Simulation summary

Task: estimate the MS1 result for rhombohedral NiIn₂SnO₆ [No. 146].
Answer: net spin moment 0.20 Bohr magnetons per atom